Crystal; Space group; Method; Result
YSiH; Cmcm; DFT-r2SCAN; "ρph(300 K) along the best-conducting direction (r2SCAN) 11.70 μΩ·cm; ρ_max/ρ_min over crystal directions in r2SCAN 2.52; Ziman resistivity ρe-ph at T = 77 K (r²SCAN) 2.23 μΩ·cm; phonon-limited (1/ρ)(dρ/dT) at room temperature from r2SCAN 0.434 % per K; Drude momentum relaxation time at room temperature calculated with r²SCAN 21.9 fs; plasma energy ħω_p (r2SCAN) 3.48 eV"
TaH (tantalum monohydride); Cccm; DFT-r2SCAN; "ρph(300 K) along the best-conducting direction (r2SCAN) 7.91 μΩ·cm; ρ_max/ρ_min over crystal directions in r2SCAN 1.36; Ziman resistivity ρe-ph at T = 77 K (r²SCAN) 1.45 μΩ·cm; phonon-limited (1/ρ)(dρ/dT) at room temperature from r2SCAN 0.37 % per K; Drude scattering time τ at room temperature 16.4 fs; plasma energy ħω_p (r2SCAN) 5.85 eV"
CaPtCd; P-62m; DFT-r2SCAN; "ρph(300 K) along the best-conducting direction (r2SCAN) 9.91 μΩ·cm; ρ_max/ρ_min over crystal directions in r2SCAN 1.37; Ziman resistivity ρe-ph at T = 77 K (r²SCAN) 2.14 μΩ·cm; phonon-limited (1/ρ)(dρ/dT) at room temperature from r2SCAN 0.35 % per K; Drude scattering time τ at room temperature 22.1 fs; plasma energy ħω_p (r2SCAN) 4.51 eV"
Zr2CAs; P63/mmc; DFT-r2SCAN; ρph(300 K) along the best-conducting direction (r2SCAN) 30.95 μΩ·cm
LiPtSb; F-43m; DFT-r2SCAN; ρph(300 K) along the best-conducting direction (r2SCAN) 12.37 μΩ·cm
YbAuSi; Imm2; DFT-r2SCAN; ρph(300 K) along the best-conducting direction (r2SCAN) 19.88 μΩ·cm
LiIrAl2; Fm-3m; DFT-r2SCAN; "ρph(300 K) along the best-conducting direction (r2SCAN) 9.90 μΩ·cm; ρ_max/ρ_min over crystal directions in r2SCAN 1; Ziman resistivity ρe-ph at T = 77 K (r²SCAN) 1.45 μΩ·cm; phonon-limited (1/ρ)(dρ/dT) at room temperature from r2SCAN 0.38 % per K; Drude momentum relaxation time at room temperature calculated with r²SCAN 9.4 fs; plasma energy ħω_p (r2SCAN) 7.25 eV"
half-Heusler ZrRuSb; -; DFT-r2SCAN; "ρph(300 K) along the best-conducting direction (r2SCAN) 62.79 μΩ·cm; ρ_max/ρ_min over crystal directions in r2SCAN 1; Ziman resistivity ρe-ph at T = 77 K (r²SCAN) 10.63 μΩ·cm; phonon-limited (1/ρ)(dρ/dT) at room temperature from r2SCAN 0.36 % per K; Drude momentum relaxation time at room temperature calculated with r²SCAN 4.6 fs; plasma energy ħω_p (r2SCAN) 4.10 eV"
half-Heusler MgCuSb; F-43m; DFT-r2SCAN; "ρph(300 K) along the best-conducting direction (r2SCAN) 25.88 μΩ·cm; ρ_max/ρ_min over crystal directions in r2SCAN 1; Ziman resistivity ρe-ph at T = 77 K (r²SCAN) 4.33 μΩ·cm; phonon-limited (1/ρ)(dρ/dT) at room temperature from r2SCAN 0.358 % per K; Drude momentum relaxation time at room temperature calculated with r²SCAN 39.6 fs; plasma energy ħω_p (r2SCAN) 2.18 eV"
ScSbTe; P4/nmm; DFT-r2SCAN; "ρph(300 K) along the best-conducting direction (r2SCAN) 15.34 μΩ·cm; ρ_max/ρ_min over crystal directions in r2SCAN 14.83; Ziman resistivity ρe-ph at T = 77 K (r²SCAN) 3.85 μΩ·cm; phonon-limited (1/ρ)(dρ/dT) at room temperature from r2SCAN 0.35 % per K; Drude momentum relaxation time at room temperature calculated with r²SCAN 13.2 fs; plasma energy ħω_p (r2SCAN) 4.08 eV"
LiPtH3; Pm-3m; DFT-r2SCAN; "ρph(300 K) along the best-conducting direction (r2SCAN) 3.67 μΩ·cm; ρ_max/ρ_min over crystal directions in r2SCAN 1; electron-phonon resistivity at 77 K in the Ziman approximation 0.22 μΩ·cm; phonon-limited (1/ρ)(dρ/dT) at room temperature from r2SCAN 0.61 % per K; Drude momentum relaxation time at room temperature calculated with r²SCAN 21.7 fs; plasma energy ħω_p (r2SCAN) 7.84 eV"
LuScRh2; Fm-3m; DFT-r2SCAN; "ρph(300 K) along the best-conducting direction (r2SCAN) 3.54 μΩ·cm; ρ_max/ρ_min over crystal directions in r2SCAN 1; Ziman resistivity ρe-ph at T = 77 K (r²SCAN) 0.61 μΩ·cm; phonon-limited (1/ρ)(dρ/dT) at room temperature from r2SCAN 0.36 % per K; Drude scattering time τ at room temperature 58.6 fs; plasma energy ħω_p (r2SCAN) 4.85 eV"
AcGa2; P6/mmm; DFT-r2SCAN; "ρph(300 K) along the best-conducting direction (r2SCAN) 45.87 μΩ·cm; ρ_max/ρ_min over crystal directions in r2SCAN 1.74; Ziman resistivity ρe-ph at T = 77 K (r²SCAN) 11.40 μΩ·cm; phonon-limited (1/ρ)(dρ/dT) at room temperature from r2SCAN 0.343 % per K; Drude scattering time τ at room temperature 6.3 fs; plasma energy ħω_p (r2SCAN) 3.80 eV"
SrPt2Cd2; I4/mmm; DFT-r2SCAN; "ρph(300 K) along the best-conducting direction (r2SCAN) 7.40 μΩ·cm; ρ_max/ρ_min over crystal directions in r2SCAN 2.16; Ziman resistivity ρe-ph at T = 77 K (r²SCAN) 2.47 μΩ·cm; phonon-limited (1/ρ)(dρ/dT) at room temperature from r2SCAN 0.343 % per K; Drude scattering time τ at room temperature 16.5 fs; plasma energy ħω_p (r2SCAN) 5.08 eV"
LiMgIrAl; P4/nmm; DFT-r2SCAN; ρph(300 K) along the best-conducting direction (r2SCAN) 7.08 μΩ·cm
CsRhGe; P4/nmm; DFT-r2SCAN; "ρph(300 K) along the best-conducting direction (r2SCAN) 49.55 μΩ·cm; ρ_max/ρ_min over crystal directions in r2SCAN 8.82; Ziman resistivity ρe-ph at T = 77 K (r²SCAN) 14.18 μΩ·cm; phonon-limited (1/ρ)(dρ/dT) at room temperature from r2SCAN 0.347 % per K; Drude momentum relaxation time at room temperature calculated with r²SCAN 22.2 fs; plasma energy ħω_p (r2SCAN) 1.77 eV"